DFT results

BaSc2S3 (space group P-3m1), (11-20)-oriented surface, t_film = 5.7 Å by r²SCAN+SOC => mean density of states in a window of roughly ±0.2 eV centred on EF 0.443 states/eV per atom
Pt2Pd2Ni5 (space group C2/m) by r2SCAN => magnetization M 0.62 μ_B/atom
FeAlGe (space group P4/nmm), (001) surface, 10.9 Å film by HISS => mean density of states in a window of roughly ±0.2 eV centred on EF 0.371 states/eV per atom
ScAl2Si (space group I-4m2) by r2SCAN => ΔHf -0.40 eV atom⁻¹
NaGeBiTe3 (space group P3m1), (11-20) surface, 4.3 Å film by HSE06 => E_surf 0.15 J/m²
TiNb3C2N2 (space group I4/mmm), neutral point defect N_i, 32-atom simulation cell by rev-vdW-DF2 => mean density of states in a window of roughly ±0.4 eV centred on EF 0.379 states/eV per atom
In2MnNiO6 (space group P2_1/c), (010)-oriented surface, t_film = 10.6 Å by PBEsol+U (remark: doubtful: it includes the strain energy of another functional's geometry) => E_surf 1.60 J/m²
Ga4NP2As (space group Pmm2), neutral point defect V_As, 32-atom simulation cell by PBEsol => calculated ε(lowest unoccupied) − ε(highest occupied) 0.000 eV